We ran HSE06 hybrid DFT on a Si vacancy (V_Si) near the interface of a coherent Si₀.₅Ge₀.₅ film on Si(001) (Δz = 7.5 Å into Si from interface 1, site with coordination 4 (all Si)) (remark: one site in one model; shallow levels aren't counted) and found that its preferred charge state in the p-type limit (Fermi level at the Si₀.₅Ge₀.₅ VBM) is 0.00 e and its q(EF = E_CBM), Si₀.₅Ge₀.₅ is -2 e.